r²SCAN+rVV10//rev-vdW-DF2 gives the reaction PH* → H* + P* on Rh(100) (remark: the same calculation in rev-vdW-DF2 missed its lab check; the saddle is mainly another motion than the bond's breaking) an activation barrier from the adsorbed reactant of 0.63 eV.

optB88-vdW//rev-vdW-DF2 gives NH3* dissociation to NH2* + H* on Br/Mo(321) with 7.2 Br atoms/nm² (cell cross-section 1.11 nm^2) (remark: the same calculation in rev-vdW-DF2 missed its lab check on clean surfaces' barriers) an activation barrier from the adsorbed reactant of 0.97 eV, a reverse activation barrier from the separately adsorbed products of 1.81 eV and an energy of the transition state less that on the clean surface, both relative to the gas of 0.38 eV.

optB88-vdW//rev-vdW-DF2 predicts that the reaction IrF6* → IrF5* + F* on Ir(211) precovered with 5.5 H per nm² (1.09 nm² cell) (remark: the same calculation in rev-vdW-DF2 missed its lab check on clean surfaces' barriers) has an activation barrier from the adsorbed reactant of 0.33 eV and an energy of the transition state relative to the gas-phase reactant of -1.94 eV.